BEEF-vdW on rescaled rev-vdW-DF2 geometries predicts that subsurface interstitial N under the stepped Rh(211) surface (the most weakly bound atom of an adsorbed layer of 9.9 N atoms/nm² (7 per cell), with the others left on the surface, most stable site up to 2.15 Å deep) (remark: the same calculation in rev-vdW-DF2 missed its lab check on pure metals; a whole plane shifted sideways, so it may depend on the slab's size; reference state: metastable, as a structure with two adatoms bonded lies lower) has an E_rel with respect to N_ads of 0.12 eV. rev-vdW-DF2 gives sub-surface interstitial nitrogen below tetragonal MoSi2(110) with Mo/Si termination (most favorable subsurface site in the top 2.15 Å for the most weakly adsorbed atom at a coverage of 5.6 N atoms per nm² (3 per supercell), the rest left on the surface) (remark: this method missed its lab check on pure metals; metastable, as a structure with another adatom moved lies lower) an E_rel with respect to N_ads of 0.98 eV.